Simulation summary

Calculations on Sn migration by the vacancy mechanism in V2AlC (P63/mmc) (on Al's site, paired with a vacancy of Al) with RPBE on r2SCAN geometries (remark: not checked against measurements; activation energies built on it missed their lab check) yield an in-plane migration barrier, (001) plane of 0.77 eV and a highest saddle-point energy for solute jumps, relative to the most stable solute–vacancy pair of 0.57 eV.

With PBEsol on r2SCAN geometries, we obtain for K diffusion via vacancies in divanadium nitride (P-31m) (occupying the V lattice site, associated with a missing V atom) (remark: not checked against measurements; activation energies built on it missed their lab check) an in-plane migration barrier, (001) plane of 4.66 eV, an upper-bound activation energy for migration in three dimensions of 4.75 eV and a highest saddle-point energy for solute jumps, relative to the most stable solute–vacancy pair of 4.55 eV.